formula	space group	functional	computed least direct gap by G0W0 with spin-orbit coupling [eV]	computed excess of the least direct gap over the band gap by G0W0 with spin-orbit coupling [eV]
NaBiF4	P3	G0W0 from r2SCAN (with r2SCAN's spin-orbit coupling added)	7.25	0.35
RbTl3I4	Pm-3m	G0W0 from r2SCAN (with r2SCAN's spin-orbit coupling added)	3.20	0.00
rhombohedral K$_{3}$Au$_{3}$Sb$_{2}$	R$\bar{3}$m	G0W0 from r2SCAN (with r2SCAN's spin-orbit coupling added)	1.28	0.00
hexagonal Ge$_{2}$Sb$_{2}$TeSe$_{4}$	-	G0W0 from r2SCAN (with r2SCAN's spin-orbit coupling added)	0.70	0.07
tetragonal barium cyanamide (BaCN$_{2}$)	I4/mcm	G0W0 from r2SCAN (with r2SCAN's spin-orbit coupling added)	4.84	0.16
hexagonal SrP	P$\bar{6}$2m	G0W0 from r2SCAN (with r2SCAN's spin-orbit coupling added)	2.14	0.61
PtSnS	Pca21	G0W0 from r2SCAN (with r2SCAN's spin-orbit coupling added)	1.22	0.18
monoclinic SrSnS$_{2}$	Pm	G0W0 from r2SCAN (with r2SCAN's spin-orbit coupling added)	1.22	0.02
rhombohedral KBa$_{2}$NH$_{2}$	R$\bar{3}$m	G0W0 from r2SCAN (with r2SCAN's spin-orbit coupling added)	2.85	0.06
rhombohedral Bi$_{2}$ScAlO$_{6}$	R3	G0W0 from r2SCAN (with r2SCAN's spin-orbit coupling added)	4.06	0.05
tetragonal RbInTe$_{2}$	I4/mcm	G0W0 from r2SCAN (with r2SCAN's spin-orbit coupling added)	2.63	0.53
LiBiS2	Fd-3m	G0W0 from r2SCAN (with r2SCAN's spin-orbit coupling added)	2.23	0.33
tetragonal silver orthosilicate (Ag$_{4}$SiO$_{4}$)	P4$_{2}$/n	G0W0 from r2SCAN (with r2SCAN's spin-orbit coupling added)	2.56	0.55
monoclinic thallium(III) chloride (TlCl$_{3}$)	C2/m	G0W0 from r2SCAN (with r2SCAN's spin-orbit coupling added)	4.14	0.13
tetragonal KMgSb	P4/nmm	G0W0 from r2SCAN (with r2SCAN's spin-orbit coupling added)	2.29	0.01
trigonal CsAlSbI$_{7}$	P3m1	G0W0 from r2SCAN (with r2SCAN's spin-orbit coupling added)	2.86	0.00